Within r2SCAN-D4//ωB97X-D3(BJ), the gas-phase addition MoO2(acac)2 + SiH2Cl2 → MoO(SiH2ClO)(acac)2Cl (acac: acetylacetonate) (remark: not checked against measurements; part of the path wasn't followed, so the barrier may be higher) is found to have a 298 K activation enthalpy for the singlet channel measured from the separated-reactant asymptote of 32.6 kJ/mol.

A Si atom (bonded to N and 3 C) of intact adsorbed SiMe3(NMe2) on clean In0.5Ga0.5As(110) slab (surface concentration Γ = 0.69 nm⁻²) was studied in HSE06 ΔSCF on r2SCAN+rVV10 geometries (remark: its lab check passed, but had no case like this; the alloy is an ordered stand-in), where its binding energy E_b of the silicon 2p3/2 level with respect to the vacuum level of the surface without adsorbates (calibrated to one measured line) equals 106.08 eV.

A surface Co atom (bonded to H and 9 Co, and to O of the adsorbate; 0.1 Å above the adsorbate-free surface's top heavy atom) beside the adsorbed product of the step H2O → OH* + H* (H2O dissociates at a bond to H) on uncovered (0001) face of cobalt (surface concentration Γ = 1.19 nm⁻²) was studied in r2SCAN ΔSCF on r2SCAN+rVV10 geometries (remark: the product may have lower forms; about the mean of a spin-split line), where its ΔBE(Co 2p3/2) vs. the substrate peak equals -0.05 eV, its initial-state contribution to the Co 2p3/2 core-level shift relative to the substrate peak equals -0.14 eV and its core-hole screening contribution to the Co 2p3/2 BE shift relative to the substrate signal equals 0.09 eV.

Within PBEsol on r2SCAN+rVV10 geometries, Ruddlesden-Popper Sr4Ti3O10 with 1 La for Sr and 1 Sc for Ti in 2 formula units (lowest arrangement found, stress-free, space group P1, the ideal Ruddlesden-Popper cell's axes a ≤ b) (remark: not checked against measurements; the Ruddlesden-Popper cell can't hold tilts that may lower it) is found to have a ⟨Z*_aa⟩ of Ti of 6.72 e, an average Z*_bb(Ti) of 6.73 e, a ⟨Z*_cc⟩ of Ti of 5.77 e, a ⟨Z*_aa⟩ of Sc of 4.54 e, an average Z*_bb(Sc) of 5.01 e and a ⟨Z*_cc⟩ of Sc of 4.50 e.

The (Be_B + V_N) complex in hexagonal BN (at the measured lattice, charge +1, spin 1/2, about Cs symmetry, nucleus: B with 3 N at 1.43 to 1.48 Å, 2.39 Å from the atom with the most spin, mean of 2 alike) was studied in HSE06 (remark: this charge is never the stable one; in a test radical the isotropic part was over 25% off the all-electron value), where its ¹¹B Fermi contact term A_iso equals 11.5 MHz and its dipolar hyperfine coupling T of ¹¹B (A∥ = a_iso + 2T) equals 1.71 MHz.

Within HSE06 on r2SCAN geometries, an O atom (bonded to 2 Ga at 1.77 Å) in a-Ga-Zn-O (cation ratio Ga:Zn = 5:1) (quenched structure 3, no defects) (remark: such values missed their lab check; a learned potential made the glass) is found to have a ¹⁷O quadrupole coupling constant (C_Q) of 5.55 MHz.

Within BEEF-vdW on rescaled rev-vdW-DF2 geometries, a layer of atomic H on the Si/Ti-terminated C54-TiSi2(131) surface (axes a < b < c, 9.5 H atoms/nm²) (remark: the same calculation in rev-vdW-DF2 missed its lab check on pure metals) is found to have a ΔE_ads per H atom referenced to ½ H2(g), exothermic negative of -0.08 eV.

the aqueous cleavage of the Si-C bond of Si(OH)2-CH2 in the ring Si(OH)2CH2(SiH2CH2)2 (a cluster model of SiC or SiCO) by HF (3 further explicit waters, etchant at 1 mol/L, associative path) was studied in LC-ωPBE-D3(BJ)/SMD//B3LYP-D4 (remark: this method missed its lab check; a lower path may exist), where its overall free-energy barrier ΔG‡ (25 °C, largest climb from the reactants or any earlier minimum) equals 183.1 kJ/mol and its log10(k_Eyring/s⁻¹) per bond at 25 °C with 1 mol/L etchant equals -19.3.

Within r2SCAN+rVV10, the band of the umbrella of GeH3 bonded to Si (2 modes per cell) at the reacting site after the step Ge2H6(g) → GeH3* + GeH3* (at two neighbouring top atoms (bare Si and bare Si)) on otherwise H-covered Si(111) (1.2 nm² cell) (remark: the product may have lower forms) is found to have a harmonic wavenumber of the lowest mode in the band of 761 cm^-1 and a highest harmonic frequency in the band of 782 cm^-1.

A C atom (in C4H12N2Zr; bonded to 3 H and N; one of 4 alike) of the adsorbed product of the step O-H* + O-Zr(NMe2)3* → (O)2Zr(NMe2)2* + HNMe2 (earlier: Zr(NMe2)4 binds at O-H and loses NMe2 as HNMe2) on hydroxylated hexagonal La2O3(0001) (10.0 OH/nm²) (surface concentration Γ = 0.83 nm⁻²) was studied in HSE06 ΔSCF on r2SCAN+rVV10 geometries (remark: not checked against measurements; one of several forms of this termination; the surface is metastable, as it has a lower form; the product may have lower forms; a little less sure, as it converged slowly), where its ΔE_B C 1s relative to Zr(NMe2)4 in the gas phase, C with 3 H and N neighbours, averaged over 8 atoms equals -1.74 eV.

Within r2SCAN on HSE06 geometries, Be_Ga in wurtzite GaN (charge 0, spin 1/2, about C3v symmetry, nucleus: N with 3 Ga at 1.94 Å, with the most spin) (remark: in a test radical the isotropic part was over 25% off the all-electron value) is found to have a ¹⁴N isotropic hyperfine coupling constant of 51.5 MHz and a nitrogen-14 anisotropic hyperfine parameter (A∥ − a)/2 of 34.4 MHz.

Within r2SCAN on HSE06 geometries, the (Ca_Hf + Cu_i) complex in monoclinic HfO2 (charge 0, spin 1/2, about C1 symmetry, nucleus: O with 1 Cu at 1.90 Å, 2 Hf at 2.05 to 2.13 Å and 1 Ca at 2.32 Å, 1.9 Å from the atom with the most spin) (remark: in a test radical the isotropic part was over 25% off the all-electron value) is found to have an isotropic part of the ¹⁷O hyperfine tensor of -37.8 MHz and a ¹⁷O dipolar hyperfine coupling T (A∥ = a_iso + 2T) of -18.2 MHz.